{"formula": "InW3", "sg": "P4/mmm, #123", "xc": "HISS", "bulk elastic modulus [GPa]": 215}
{"formula": "Co5Cu3", "sg": "R-3m, #166", "xc": "EAM (force field)", "bulk elastic modulus [GPa]": 158}
{"formula": "Nb3TiGe2Sn2", "sg": "P3m1", "xc": "DFT-PBEsol", "bulk elastic modulus [GPa]": 130}
{"formula": "In2Al4P5Sb", "sg": "P3m1", "xc": "PET-MAD-S 1.6 (machine-learned potential)", "bulk elastic modulus [GPa]": 69}
{"formula": "Ti5Ru3", "sg": "P4/mmm", "xc": "PET-OMat-S (machine-learned potential)", "bulk elastic modulus [GPa]": 168}
{"formula": "Pb3HgTe4", "sg": "P4/mmm", "xc": "GFN1-xTB (tight binding)", "bulk elastic modulus [GPa]": 88}
{"formula": "Cr4GaTe4Se4", "sg": "F-43m", "xc": "SevenNet-0 (machine-learned potential)", "bulk elastic modulus [GPa]": 38}
{"formula": "RhSi2", "sg": "Fm-3m, #225", "xc": "PET-MAD-S 1.6 (machine-learned potential)", "bulk elastic modulus [GPa]": 157}
{"formula": "Cd2Mg2S3Se", "sg": "R3m, #160", "xc": "PET-OMAD-S (machine-learned potential)", "bulk elastic modulus [GPa]": 55}
{"formula": "molybdenum monocarbide", "sg": "P63/mmc, #194", "case": "on the lattice of MoN", "xc": "DFT (r2SCAN)", "bulk elastic modulus [GPa]": 418}
{"formula": "MgSc2SiN4", "sg": "I-42m", "case": "on the lattice of MgGa2SiN4", "xc": "SevenNet-0 (machine-learned potential)", "bulk elastic modulus [GPa]": 225}
{"formula": "C4Nb4V", "sg": "I4/m, #87", "xc": "MACE-MPA-0 (machine-learned potential)", "bulk elastic modulus [GPa]": 227}
{"formula": "Al2GeMn", "sg": "Cmcm, #63", "xc": "PET-OMat-S (machine-learned potential)", "bulk elastic modulus [GPa]": 119}
{"formula": "C2Sc2Ta", "sg": "C2/c, #15", "xc": "hybrid DFT (HSE06)", "bulk elastic modulus [GPa]": 154}
{"formula": "RbCaSbCl6", "sg": "P312", "xc": "PET-MAD-S 1.6 (machine-learned potential)", "bulk elastic modulus [GPa]": 13}
{"formula": "Co4HfIn4Pd4Zr3", "sg": "P-43m, #215", "xc": "MACE-MPA-0 (machine-learned potential)", "bulk elastic modulus [GPa]": 131}
{"formula": "AsCa", "sg": "P-62m, #189", "xc": "DFT-PBEsol", "bulk elastic modulus [GPa]": 50}
{"formula": "Hf4Mo", "sg": "R-3m, #166", "xc": "SG4", "bulk elastic modulus [GPa]": 129}
{"formula": "CdCs2Sb2Sr", "sg": "P-4m2, #115", "xc": "DFT-PBEsol", "bulk elastic modulus [GPa]": 19}
{"formula": "antiperovskite Co3CuN", "xc": "DFT-PBEsol", "bulk elastic modulus [GPa]": 233}
{"formula": "AgGaS2", "sg": "P-4m2", "expt.": "AgGaS2 (I-42d): bulk modulus = 60 GPa (isothermal, static compression)", "xc": "DFT (r2SCAN)", "bulk elastic modulus [GPa]": 69}
{"formula": "AuCu3-type In3U", "xc": "SevenNet-0 (machine-learned potential)", "bulk elastic modulus [GPa]": 68}
{"formula": "GaHfNiPd", "sg": "F-43m, #216", "xc": "DFT-PBEsol", "bulk elastic modulus [GPa]": 174}
{"formula": "Cd3Rh2", "sg": "P-3m1, #164", "xc": "MACE-MPA-0 (machine-learned potential)", "bulk elastic modulus [GPa]": 87}